Simulation summary

With DFT-HSE06, we obtain for W_Hf in free-standing monolayer 1T-HfSe2 (remark: such sites, shapes and spins missed their lab check) a net spin moment (charge +2) of 0.0 μB, a distance from the W atom to its nearest neighbour, Se (charge +2) of 2.37 Å, a Bader charge of the W atom (charge +2) of 1.61 e, a net spin moment (charge +1) of 1 μB, a net spin moment (charge 0) of 2 μB and a distance from the W atom to its nearest neighbour, Se (charge 0) of 2.58 Å.
Calculations on the point defect C_O in beta-gallium oxide in C2/m, #12 (charge +1, spin 1/2, on the O site with 3 Ga at a mean 1.87 Å, about Cs symmetry, nucleus: O with 3 Ga at 1.84 to 1.96 Å, 3.2 Å from the atom with the most spin, mean of 2 alike) with r2SCAN on HSE06 geometries (remark: this charge is never the stable one) yield a quadrupole coupling eQVzz/h of ¹⁷O of 5.17 MHz and a net spin on the atom (in its Voronoi cell) of 0.027 electrons.
With HSE06 on r2SCAN geometries, we obtain for hexagonal aluminum nitride in P63mc, #186 (WZ, (10-10)[-12-10] shear loading, other σ_ij = 0) (remark: on a coarse k-mesh that may miss the band edges) a band gap (at r2SCAN's highest stress) of 4.89 eV.
With DFT-PBEsol, we obtain for hcp Ru (20-21)[1-210] symmetric tilt grain boundary containing P (one segregated atom for every 0.72 nm² of boundary) (remark: only its sign in r2SCAN was checked against measurements) a Rice-Wang change in the work of separation per solute atom (negative if embrittling) (solute left where the cleavage finds it) of -1.15 eV.
Calculations on θ-CuAl2 with S substituted on Cu sites at the (112)[1-10] symmetric tilt grain boundary (one segregated atom for every 0.83 nm² of boundary) with DFT-PBEsol (remark: not checked against measurements; the fracture surfaces are metastable) yield a Rice-Wang change in the work of separation per solute atom (negative if embrittling) (solute at its most stable site on either fracture surface) of -2.47 eV.
With HSE06 (relaxed in HSE06), we obtain for oxygen vacancy in 2:1:1 amorphous In-Ga-Zn oxide (In:Ga:Zn cation ratio) (site-averaged, Fermi level at the conduction band minimum (n-type limit), ½O2 reference) (remark: a learned potential made the glass; not checked against measurements; some of its traps are shallow in r2SCAN, and may ionise in a larger cell) a formation energy (charge 0) of 3.44 eV.
Calculations on the reaction AsH3(g) → AsH2* + H* (dissociative adsorption) at the two atoms of one dimer (bare Ge and bare Ge) on otherwise Cl-passivated Ge(001)-2×1 surface (2.56 nm² simulation cell) with HSE06-D3(BJ)//r2SCAN+rVV10 (remark: r2SCAN+rVV10 missed its lab check on barriers) yield an activation barrier (from the adsorbed state) of 0.93 eV, a transition-state energy (relative to the separated reactants) of -0.50 eV and a reverse barrier of 1.55 eV.
Calculations on SiMe4 adsorbed on Si(111), with one CH3 on each top Si atom (molecular adsorption, coverage 0.87 nm⁻²) with r2SCAN+rVV10 yield a shortest nonbonded distance from adsorbate H to surface H of 2.32 Å.
With transition-state theory on optB88-vdW//r2SCAN+rVV10, we obtain for the reaction N-H* + SiMe3(NMe2) → N-SiMe3* + HNMe2 (SiMe3(NMe2) = (dimethylamino)trimethylsilane) on a-Si3N4 surface bearing 4.3 NH2 groups and 4.3 NH groups per nm² (1.16 nm² slab cell, gas phase at 10 Pa) (remark: r2SCAN+rVV10 missed its lab check on sticking probabilities; its edge-sharing tetrahedra may be unusually reactive; one patch of a glass that a learned potential made; the slab has a lower form) a log10 of the net rate per site in s⁻¹, ignoring competing reactions (150 °C) of -9.0, a log10 of the net rate per site in s⁻¹, ignoring competing reactions (250 °C) of -7.8, a log10 of the net rate per site in s⁻¹, ignoring competing reactions (350 °C) of -6.9 and a log10 of the net rate per site in s⁻¹, ignoring competing reactions (450 °C) of -6.2.
Calculations on the point defect Re_Al in alpha-alumina in R-3c, #167 (RTA at 300 K, q = +1, S = 3/2, n_def = 1×10²⁰ cm⁻³, without phonon–carrier scattering) with HSE06 (partly with r2SCAN force constants) + T-matrix and Boltzmann transport (remark: the same calculation in r2SCAN missed its lab check on dopants that give free carriers; the defect's scattering is probably a little low; leaves out scattering by the defect's spin or reorientation; may not be converged in the phonon mesh) yield a phonon frequency (below which 50% of the heat is carried) of 5.2 THz and a phonon mean free path (below which 50% of the heat is carried) of 28 nm.
Calculations on O-deficient orthorhombic Pca2_1 HfO2 with uncompensated vacancies on 3.12% of the O sites ((001) thin film biaxially strained by 0%, Hf32O62 simulation cell, single-domain state, x_1 along the long axis, x_3 along P measured from fluorite) with r2SCAN+rVV10 (remark: not checked against measurements) yield an elastic constant C44 of 98 GPa, an elastic constant C55 of 99 GPa and an elastic constant C66 of 141 GPa.
With r2SCAN+rVV10, we obtain for the reaction Al(CH3)3(g) → Al(CH3)2* + CH3* (dissociative adsorption; Al(CH3)2 goes to the C atom and CH3 to the Si atom) at two bonded surface atoms (bare Si and bare C) on otherwise H-covered 4H-SiC(11-20) (1.07 nm² cell) (remark: this method missed its lab check on barriers; no saddle was found; the barrier from the intact adsorbed state is unknown) an activation barrier (from the start of the path) of 0.00 eV.
With CCSD(T)//ωB97X-D3(BJ), we obtain for the abstraction SiH3N(CH3)2(g) + CH3(g) → SiH2N(CH3)2(g) + CH4(g) a reaction enthalpy at 298 K of -63.0 kJ/mol.
With harmonic transition-state theory on rev-vdW-DF2, we obtain for the SiCl dissociation step on Ni/Si-terminated NiSi(111) (SiCl(a) → Cl(a) + Si(a)) (remark: this method missed its lab check on barriers) a log10 of the forward rate constant in s⁻¹ (200 °C) of 5.4, a log10 of the forward rate constant in s⁻¹ (300 °C) of 6.6, a log10 of the forward rate constant in s⁻¹ (400 °C) of 7.4 and a log10 of the backward rate constant in s⁻¹ (300 °C, per site at unit coverages) of 3.3.
With DFT-r2SCAN, we obtain for a Zn atom (bonded to 4 O; 2.97 Å from the defect) at an O vacancy holding two H (charge +2; as one H on metal and a hydroxyl; the missing O was bonded to 2 In and 1 Ga; nearest metals Ga at 1.8 Å, In at 2.3 Å, In at 2.4 Å, Ga at 3.2 Å and In at 3.4 Å) in underdense amorphous InGaZnO4 of density 5.24 g/cm³ (remark: not checked against measurements; a learned potential made the glass; without the cell's charged background, about 0.2 eV higher per unit of positive charge; with the core hole its sign may differ) an initial-state Zn 1s binding-energy shift (relative to its element's mean in the defect-free film) of 0.29 eV and an initial-state Zn 1s binding-energy shift (relative to the same atom without the defect) of 0.30 eV.
Calculations on the dissociation IrO(Me-amd)* → IrO* + Me-amd* on the Ir(111) surface (Me-amd: N,N'-dimethylacetamidinate) with optB88-vdW//rev-vdW-DF2 (remark: this method puts whole depositions too far uphill) yield a reaction energy (each species adsorbed separately) of -0.44 eV.
Calculations on a Zn atom (bonded to 5 O at 2.00 to 2.24 Å) in amorphous 1:2:1 indium-gallium-zinc oxide (defect-free, melt-quenched sample 4) with r2SCAN with semicore states (remark: such values missed their lab check; a learned potential made the glass) yield a quadrupole coupling C_Q of ⁶⁷Zn of 22.7 MHz.
With rev-vdW-DF2//r2SCAN+rVV10, we obtain for the removal of one surface atom as CuF(g) on F-adsorbed Cu(111) (θ = 27.3 F/nm², initially adsorbate-free surface) (in-plane supercell area: 0.66 nm2) (remark: not checked against measurements; a rebuilt layer, which a real surface needn't reach; an upper bound; its electronic state is in doubt) a removal energy (at the easiest site found, with any ligands taken from the surface) of 3.19 eV.
Calculations on the etch step (*Si)2(*SiH)Ge(OH) + H2O(g) → (*Si)2Ge(OH)2 + *SiH2 (H2O breaking the Ge-Si dimer bond) on Si0.5Ge0.5(100)-(2×1):H (one H per dimer atom) (Ge center, neighbors before reaction O (1.81 Å), Si (2.40 Å), Si (2.42 Å) and Si (2.46 Å), scission of the 2.46 Å bond, 1.22 nm² cell) with HSE06-D3(BJ)//r2SCAN+rVV10 (remark: not checked against measurements; one random arrangement of the alloy) yield an adsorption energy before reaction (negative if bound) of -0.47 eV and a reaction energy (from the separated reactants to the product) of -0.23 eV.
With LAK on r2SCAN geometries, we obtain for InP:Ge (F-43m, N_Ge = 6.1×10²⁰ cm⁻³, 3.12% of In sites) (neutral dopant repeated periodically, cell clamped at the dopant-free r2SCAN+rVV10 lattice, SO coupling ignored) (remark: not checked against measurements; its carriers are neither clearly free nor bound; the conduction band edge is ill-defined) a shift on doping of the lowest level into which the conduction band edge splits (majority spin) of -0.367 eV, a spectral weight of the lowest level into which the conduction band edge splits (majority spin) of 53 %, a shift on doping of the second-lowest level into which the conduction band edge splits (majority spin) of 0.237 eV and a spectral weight of the second-lowest level into which the conduction band edge splits (majority spin) of 45 %.
Calculations on the reaction [CH2O]* + Hf(NMe2)4 → NMe2* + [CH2O]Hf(NMe2)3* (Hf(NMe2)4 = tetrakis(dimethylamido)hafnium) at a full inhibitor layer of trimethoxy(propyl)silane (bound by Si(nPr)(OMe)3 → SiC5H13O2* + CH2O* + ½ H2; 2.0 per nm²) on bare W(110) (1.48 nm² cell) with r2SCAN+rVV10 (remark: an unconfirmed saddle) yield a Bader charge of the reacting W atom at the transition state of 0.60 e, a Bader charge of the reacting O atom at the transition state of -1.24 e, a Bader charge of the reacting Hf atom at the transition state of 2.46 e and a Bader charge of the reacting N atom at the transition state of -1.18 e.
Calculations on gaseous OsOF3 (name: trifluorooxoosmium) with ωB97M-V//ωB97X-D3(BJ) yield a Os 5d share of the extra electron's orbital in the relaxed anion of 78 %, a F 2p share of the extra electron's orbital in the relaxed anion of 21 % and a root-mean-square radius of the extra electron's orbital in the relaxed anion of 1.3 Å.
Calculations on an O atom (bonded to 3 Ga; 2.62 Å from the defect) at an O vacancy (charge 0; the missing O was bonded to 4 Ga; nearest metals Ga at 1.3 Å, Ga at 1.6 Å, Ga at 2.3 Å, Ga at 2.3 Å and Ga at 3.4 Å) in amorphous indium-gallium oxide (1:5 In:Ga) with DFT-r2SCAN (remark: such values missed their lab check; a learned potential made the glass) yield a quadrupole coupling C_Q of ¹⁷O of 5.60 MHz and a field-gradient asymmetry η of 0.12.
Calculations on the initial uptake of trichloro(cyclopentadienyl)hafnium with no inhibitor on bare Cu(111) versus amorphous TiO2 with 4.1 OH per nm² (precursor at 10 Pa) with transition-state theory on optB88-vdW//r2SCAN+rVV10 (no better than guessing on published processes) (remark: r2SCAN+rVV10 missed its lab check on sticking probabilities; first steps on ideal surfaces, not a film's selectivity; one patch of a glass that a learned potential made; the limits are for a further step that takes 1 s or no time; this approach missed its lab check on selectivity) yield a lower limit of log10 of the uptake rate on Cu(111) over that on TiO2 (150 °C) of -8.9, a lower limit of log10 of the uptake rate on Cu(111) over that on TiO2 (250 °C) of -10.6, a lower limit of log10 of the uptake rate on Cu(111) over that on TiO2 (350 °C) of -11.7, a upper limit of log10 of the uptake rate on Cu(111) over that on TiO2 (150 °C) of 0.0, a upper limit of log10 of the uptake rate on Cu(111) over that on TiO2 (250 °C) of -0.3 and a upper limit of log10 of the uptake rate on Cu(111) over that on TiO2 (350 °C) of -0.8.
With a collision-limit estimate on ωB97M-V//PBE0-D3(BJ), we obtain for the gas-phase reaction Li(MeCp) → Li + MeCp (remark: not checked against measurements) a log10 of an upper bound on the high-pressure rate constant in s⁻¹ (200 °C) of -20.9, a log10 of an upper bound on the high-pressure rate constant in s⁻¹ (300 °C) of -14.3 and a log10 of an upper bound on the high-pressure rate constant in s⁻¹ (400 °C) of -9.6.
With r2SCAN+rVV10//rev-vdW-DF2, we obtain for C2H4 adlayer on Si-terminated RhSi(011), MnP structure type, axes chosen so that b < a < c (periodic surface cell of 1.58 square nanometres) (remark: not checked against measurements; a forced packing, past saturation; lies above a mixture of thinner and denser layers in rev-vdW-DF2) a mean adsorption energy per adsorbate (negative if bound) (5.7 per nm²) of -0.96 eV.
With ωB97M-V//ωB97X-D3(BJ), we obtain for the reactant complex of the gas-phase oxidative addition Ru(tmm)(CO)2 + SiH2Cl2 → Ru(SiH2Cl)(tmm)Cl(CO)2 (singlet; tmm: trimethylenemethane) (remark: not checked against measurements) an enthalpy at 298 K relative to the separated reactants of -132.0 kJ/mol.
With r2SCAN+rVV10, we obtain for a vacuum-separated ZrO2 (100) slab containing 6 cation planes and constructed from the non-centrosymmetric orthorhombic structure (space group Pca2_1) (top and bottom surfaces each with 2 adsorbed NH3 per 26 Å² cell, polar direction c) (remark: not checked against measurements) a change from the bulk in the spacing between cation layers 1 and 2 (counted from the surface, mean of both faces) of 2.8 %, a change from the bulk in the spacing between cation layers 2 and 3 (counted from the surface, mean of both faces) of 1.0 % and a change from the bulk in the spacing between cation layers 3 and 4 (counted from the surface, mean of both faces) of 0.6 %.
Calculations on the gas-phase reaction SnCl3(OAc) → SnCl3 + OAc with a collision-limit estimate on ωB97M(2)//PBE0-D3(BJ) (remark: not checked against measurements) yield a log10 of an upper bound on the high-pressure rate constant in s⁻¹ (200 °C) of -20.4, a log10 of an upper bound on the high-pressure rate constant in s⁻¹ (300 °C) of -13.4 and a log10 of an upper bound on the high-pressure rate constant in s⁻¹ (400 °C) of -8.5.
With PBEsol on rescaled r2SCAN geometries, we obtain for a free-standing 3.07 nm thick (111) film of CoSi2 in Fm-3m (30 atomic layers, both faces Si-terminated and cut 0.77 Å above the next Co layer, with 8.2 N atoms/nm² adsorbed in an ordered layer on the top face) a density of states at the Fermi level (per atom of the conductor) of 0.387 states/(eV atom).
With PBEsol + Boltzmann transport with a constant relaxation time, we obtain for orthorhombic Sr2Rh5B4 in Fmmm, #69 (r2SCAN-relaxed structure, a < b < c) (remark: the same calculation in r2SCAN missed its lab check on Hall coefficients for a constant mean free path) an ordinary weak-field Hall coefficient at 295 K (negative if electron-like) (field along a) of 3.65 ×10⁻¹⁰ m³/C, an ordinary weak-field Hall coefficient at 295 K (negative if electron-like) (field along b) of 7.22 ×10⁻¹⁰ m³/C, an ordinary weak-field Hall coefficient at 295 K (negative if electron-like) (field along c) of 7.53 ×10⁻¹⁰ m³/C and an ordinary weak-field Hall coefficient at 295 K (negative if electron-like) (averaged over directions) of 6.13 ×10⁻¹⁰ m³/C.
With optB88-vdW//rev-vdW-DF2, we obtain for CH3C(CH2)NCCHN on the Al/Co-terminated (110) surface of CoAl (remark: the same calculation in rev-vdW-DF2 missed its lab check) a formation energy (against CH4(g), NH3(g) and H2(g)) of 5.12 eV.